1. cubic CaYNi4 intermetallic [F-43m, #216], compare: mixture: RPBE against the same mixture relaxed again RPBE energy relative to the mixture of competing phases 28 meV/atom
2. rhombohedral zinc hafnium oxide (ZnHfO3) [R-3c, #167], compare: mixture: RPBE against the same mixture relaxed again RPBE energy relative to the mixture of competing phases 66 meV/atom
3. tetragonal copper vanadium oxide (Cu3VO4) [I-42m, #121], compare: mixture: RPBE against the same mixture relaxed again RPBE energy relative to the mixture of competing phases 105 meV/atom
4. Y3Ni8Ge8 [I4/mmm], compare: mixture: RPBE against the same mixture relaxed again RPBE energy relative to the mixture of competing phases 51 meV/atom
5. orthorhombic K3Au intermetallic [Cmcm, #63], compare: mixture: RPBE against the same mixture relaxed again RPBE energy relative to the mixture of competing phases -8 meV/atom
6. tetragonal KTi4GeO2Te2 [P4/mmm, #123], compare: mixture: RPBE against the same mixture relaxed again RPBE energy relative to the mixture of competing phases 33 meV/atom
7. cubic hafnium germanide (HfGe) [Fm-3m, #225], compare: mixture: RPBE against the same mixture relaxed again RPBE energy relative to the mixture of competing phases 46 meV/atom
8. rhombohedral hafnium mercury nitride (Hf3Hg2N2) [R-3m, #166], compare: mixture: RPBE against the same mixture relaxed again RPBE energy relative to the mixture of competing phases 100 meV/atom